surface decomposition of CH3N(CH2)CHCH(CH3)O* to CH3CH(O)CHN(CH2)CH2* + H* on the Si termination of NiSi2(111) | rev-vdW-DF2 (remark: this method missed its lab check; the barrier may be too low, as DFT didn't follow the whole path) | energy barrier for the surface reaction from the adsorbed initial state: 0.86 eV
elementary step cyclo[CH(SiCl3)CHCHCHCH]* → cyclo[CH(SiCl2)CHCHCHCH]* + Cl* on the Co/Si-terminated CoSi(100) surface | RPBE//rev-vdW-DF2 (remark: DFT didn't follow the whole path) | energy barrier for the surface reaction from the adsorbed initial state: 1.01 eV | apparent activation barrier, referenced to the gas-phase reactant: 0.98 eV
the reaction Mo(CO)2(NO)* → Mo(CO)(NO)* + CO* on Mo(110) | RPBE//rev-vdW-DF2 (remark: the barrier may be far too high, as the path may not begin at the reactant's lowest pose) | energy barrier for the surface reaction from the adsorbed initial state: 0.40 eV
CH3NH(a) → CH3(a) + NH(a), Ti5Si3(0001), Si/Ti termination | r²SCAN+rVV10//rev-vdW-DF2 (remark: the same calculation in rev-vdW-DF2 missed its lab check; run without spin, with rev-vdW-DF2's change with spin added; the program warned about an electronic state) | energy barrier for the surface reaction from the adsorbed initial state: 0.89 eV
surface decomposition of MoOI4* to MoI4* + O* on the Si termination of Mo3Si(110) | rev-vdW-DF2 (remark: this method missed its lab check) | energy barrier for the surface reaction from the adsorbed initial state: 0.41 eV | apparent activation barrier, referenced to the gas-phase reactant: -3.88 eV
CH3N(CH3)CH2CHN(C)CH3* → CH3N(CH2)CH2CHN(C)CH3* + H* on Al/Co-terminated CoAl(110) | optB88-vdW//rev-vdW-DF2 (remark: the same calculation in rev-vdW-DF2 missed its lab check) | energy barrier for the surface reaction from the adsorbed initial state: 0.79 eV
CH3NH2_ad → CH2NH2_ad + H_ad on δ-Ni2Si (100) (Ni-terminated, axes b < a < c) | rev-vdW-DF2 (remark: this method missed its lab check) | energy barrier for the surface reaction from the adsorbed initial state: 1.03 eV | apparent activation barrier, referenced to the gas-phase reactant: -0.40 eV
the reaction AlH(CH3)Cl* → AlH(CH3)* + Cl* on Al/Ir-terminated IrAl(110) | RPBE//rev-vdW-DF2 (remark: a bond is so stretched that an adsorbate may be little more than its pieces) | energy barrier for the surface reaction from the adsorbed initial state: 0.32 eV
O-transfer step from adsorbed CFO to the Cu(111) surface, CFO* → CF* + O* | RPBE//rev-vdW-DF2 | energy barrier for the surface reaction from the adsorbed initial state: 2.41 eV
dissociation of SiCl2N(CH3)2* into SiClN(CH3)2* and Cl* on the Si-terminated TiSi(210) surface (lattice parameters b < c < a) | optB88-vdW//rev-vdW-DF2 (remark: the same calculation in rev-vdW-DF2 missed its lab check) | energy barrier for the surface reaction from the adsorbed initial state: 0.02 eV
cyclo[CH2CH2CH2CH2CH2CH]* + * → cyclo[CH2CH2CH2CH2CHCH]* + H* over Ir(111) | RPBE//rev-vdW-DF2 | energy barrier for the surface reaction from the adsorbed initial state: 0.53 eV
H-transfer step from adsorbed CH3CH(CH3)OH to the Ni(111) surface, CH3CH(CH3)OH* → CH3CH(CH3)O* + H* | rev-vdW-DF2 (remark: this method missed its lab check) | energy barrier for the surface reaction from the adsorbed initial state: 0.85 eV | apparent activation barrier, referenced to the gas-phase reactant: 0.13 eV
Ru(C2H5)(CO)* dissociation into Ru(CO)* and C2H5* on Ru(10-11) | r²SCAN+rVV10//rev-vdW-DF2 (remark: the same calculation in rev-vdW-DF2 missed its lab check) | energy barrier for the surface reaction from the adsorbed initial state: 0.21 eV
Al(CH3)I2(ads) → AlI2(ads) + CH3(ads) on Al3Ti(110) with Al termination | optB88-vdW//rev-vdW-DF2 (remark: the same calculation in rev-vdW-DF2 missed its lab check) | energy barrier for the surface reaction from the adsorbed initial state: 0.32 eV | apparent activation barrier, referenced to the gas-phase reactant: -1.67 eV
SiH* ⟶ H* + Si* dissociation on the Si-terminated (10-12) facet of NbSi2 | RPBE//rev-vdW-DF2 | energy barrier for the surface reaction from the adsorbed initial state: 0.77 eV
the reaction Al(CH3)3Cl* → Al(CH3)2Cl* + CH3* on Al/Ni-terminated NiAl(110) | r²SCAN+rVV10//rev-vdW-DF2 (remark: the same calculation in rev-vdW-DF2 missed its lab check) | energy barrier for the surface reaction from the adsorbed initial state: 0.35 eV
H-transfer step from adsorbed CHCHCHCHCHCH to the Co(0001) surface, CHCHCHCHCHCH* → CHCHCHCHCHC* + H* | r²SCAN+rVV10//rev-vdW-DF2 (remark: the same calculation in rev-vdW-DF2 missed its lab check; its magnetic state may differ from rev-vdW-DF2's) | energy barrier for the surface reaction from the adsorbed initial state: 0.68 eV
decomposition of adsorbed PH to adsorbed atomic H and P on silicon-terminated PtSi(011) (b < a < c axis convention) | rev-vdW-DF2 (remark: this method missed its lab check) | energy barrier for the surface reaction from the adsorbed initial state: 0.58 eV
surface decomposition of CHCHCHC* to CHCHCC* + H* on the Si termination of CoSi2(111) | optB88-vdW//rev-vdW-DF2 (remark: the same calculation in rev-vdW-DF2 missed its lab check) | energy barrier for the surface reaction from the adsorbed initial state: 1.54 eV
elementary step Ta(NH)Cl2* → Ta(HCl)NCl* on the N termination of ε-TaN(10-11) | RPBE//rev-vdW-DF2 (remark: only an estimate, as no saddle converged; further bonds break past the saddle; the top lies below the separated reactants or products) | energy barrier for the surface reaction from the adsorbed initial state: 2.29 eV
reaction Sc(N(CH3)2)3* → Sc(CH3NCH2)(N(CH3)2)2* + H* on Al/Sc-terminated Al3Sc(111) | RPBE//rev-vdW-DF2 | energy barrier for the surface reaction from the adsorbed initial state: 0.91 eV | apparent activation barrier, referenced to the gas-phase reactant: 0.16 eV
the reaction CH3CH2CH2C* → CH3CH2CHC* + H* on Rh(211) | rev-vdW-DF2 (remark: this method missed its lab check) | energy barrier for the surface reaction from the adsorbed initial state: 0.55 eV
SiHN(CH3)2(ads) → N(CH3)2(ads) + SiH(ads) on TaSi2(10-12) with Si termination | RPBE//rev-vdW-DF2 | energy barrier for the surface reaction from the adsorbed initial state: 0.23 eV
CH2CH* dissociation into CH2* and CH* on Pt(111) | optB88-vdW//rev-vdW-DF2 (remark: the same calculation in rev-vdW-DF2 missed its lab check) | energy barrier for the surface reaction from the adsorbed initial state: 1.60 eV
reaction Al(N(CH3)2)2(Cp)* → Al(N(CH3)2)(Cp)* + N(CH3)2* on Al-terminated θ-CuAl2(001) | optB88-vdW//rev-vdW-DF2 (remark: the same calculation in rev-vdW-DF2 missed its lab check) | energy barrier for the surface reaction from the adsorbed initial state: 0.64 eV | apparent activation barrier, referenced to the gas-phase reactant: -2.10 eV
AlH2Cl* → AlH2* + Cl* on Al/Rh-terminated RhAl(110) | r²SCAN+rVV10//rev-vdW-DF2 (remark: the same calculation in rev-vdW-DF2 missed its lab check) | energy barrier for the surface reaction from the adsorbed initial state: 0.74 eV | apparent activation barrier, referenced to the gas-phase reactant: -2.90 eV
the reaction cyclo[CCHCHCHCH]* → CHCHCHCCH* on Si-terminated IrSi(011) (axes b < a < c) | rev-vdW-DF2 (remark: this method missed its lab check; the barrier may be too low, as DFT didn't follow the whole path) | energy barrier for the surface reaction from the adsorbed initial state: 1.06 eV
the reaction SiCl3N(CH3)2* → SiCl2N(CH3)2* + Cl* on Si-terminated tetragonal MoSi2(112) | rev-vdW-DF2 (remark: this method missed its lab check; the saddle is mainly another motion than the bond's breaking) | energy barrier for the surface reaction from the adsorbed initial state: 0.65 eV | apparent activation barrier, referenced to the gas-phase reactant: -0.31 eV
the reaction SiO* → O* + Si* on Si-terminated C54-TiSi2(111) | RPBE//rev-vdW-DF2 | energy barrier for the surface reaction from the adsorbed initial state: 0.40 eV | apparent activation barrier, referenced to the gas-phase reactant: -1.31 eV
the reaction CH3C* → CH2C* + H* on Ru/Si-terminated CsCl-type RuSi(110) | optB88-vdW//rev-vdW-DF2 (remark: the same calculation in rev-vdW-DF2 missed its lab check) | energy barrier for the surface reaction from the adsorbed initial state: 0.54 eV
surface decomposition of Ru(C2H5)F4* to Ru(C2H4)F4* + H* on the Al termination of RuAl(100) | rev-vdW-DF2 (remark: this method missed its lab check) | energy barrier for the surface reaction from the adsorbed initial state: 2.15 eV
the reaction Mo(N(CH3)2)2N* → Mo(N(CH3)2)N* + N(CH3)2* on Mo/N-terminated β-Mo2N(001) | optB88-vdW//rev-vdW-DF2 (remark: the same calculation in rev-vdW-DF2 missed its lab check) | energy barrier for the surface reaction from the adsorbed initial state: 1.53 eV